Computed values

According to DD-RSH-CAM, Er_Mo in 3R-MoS2 has a nearest-neighbor Er-S distance (charge state -1) of 2.59 Å, an erbium displacement from the lattice site in the -1 charge state of 0.01 Å, a nearest-neighbor Er-S distance (charge state -2) of 2.58 Å, an erbium displacement from the lattice site in the -2 charge state of 0.01 Å, a nearest-neighbor Er-S distance (charge state -3) of 2.59 Å and an erbium displacement from the lattice site in the -3 charge state of 0.02 Å.